With rev-vdW-DF2//r2SCAN+rVV10, we obtain for the reaction MoOCl4 → MoOCl3* + Cl* on hydroxylated m-HfO2(-111) (2.3 terminal OH/nm², 2.3 bridging OH/nm²) (1.31 nm² cell) (remark: r2SCAN+rVV10 missed its lab check on barriers; a higher saddle may lie on the way; a lower path may exist; other bonds change too) a transition-state energy (relative to the separated reactants) of -1.64 eV. Calculations on the reaction [C6H6N]* + WCl5 → Cl* + [C6H6N]WCl4 at a full inhibitor layer of aniline (bound by aniline → C6H6N* + ½ H2; 4.5 per nm²) on bare TiN(100) (1.78 nm² cell, gas at 10 Pa) with transition-state theory on rev-vdW-DF2//r2SCAN+rVV10 (remark: not checked against measurements; from a constrained structure, not a true saddle; in the adsorbed product the ligand only bridges to the surface; its electronic state is in doubt; the adsorbed precursor is ionized, so this holds only at about one per cell; the separated products may be too high; the top may be a constrained point on the way into the layer; with estimated vibrations) yield a log10 of the net rate per site in s⁻¹, ignoring competing reactions (250 °C) of -16.1, a log10 of the net rate per site in s⁻¹, ignoring competing reactions (400 °C) of -13.0 and a log10 of the net rate per site in s⁻¹, ignoring competing reactions (550 °C) of -11.1. With transition-state theory on r2SCAN+rVV10, we obtain for HfCl4 adsorbed on a full inhibitor layer of (tert-butyl)(dimethylamino)dimethylsilane (bound by SiMe2(tBu)(NMe2) + H* → SiC6H15* + C2H7N; 2.1 per nm²), less one molecule per cell, on amorphous SiO2 with 4.1 OH per nm² (1.45 nm² cell) (remark: not checked against measurements; one patch of a glass that a learned potential made; the slab has a lower form; with estimated vibrations) a Arrhenius activation energy of molecular desorption (250 °C) of 1.16 eV, a log10 of the prefactor of molecular desorption in s⁻¹ (250 °C) of 18.0, a log10 of the rate constant of molecular desorption in s⁻¹ (150 °C) of 4.3, a log10 of the rate constant of molecular desorption in s⁻¹ (250 °C) of 6.9 and a log10 of the rate constant of molecular desorption in s⁻¹ (350 °C) of 8.7. With transition-state theory on r2SCAN+rVV10, we obtain for the reaction [C6H15O3Si]* + HfCp2Me2 → Me* + [C6H15O3Si]Hf(C5H5)2Me* (HfCp2Me2 = bis(cyclopentadienyl)dimethylhafnium) at a full inhibitor layer of trimethoxy(propyl)silane (bound by Si(nPr)(OMe)3 → SiC6H15O3* + ½ H2; 1.9 per nm²), less one molecule per cell, on clean Ru(0001) (1.57 nm² cell, gas at 10 Pa) (remark: not checked against measurements; from a constrained structure, not a true saddle; with estimated vibrations) a log10 of the prefactor of the reaction from the adsorbed state in s⁻¹ (250 °C) of 13.1 and a log10 of the rate constant of the reaction from the adsorbed state in s⁻¹ (250 °C) of -4.1. With RPBE//r2SCAN+rVV10, we obtain for Mo(CO)6 adsorbed on W(110) + (2×1)-O(3-fold hollow) at θ = 1/2 (1.13 nm² cell) (remark: not checked against measurements; a bond of the adsorbed molecule is much longer than in the gas) a molecular adsorption energy (negative if bound) of 1.25 eV.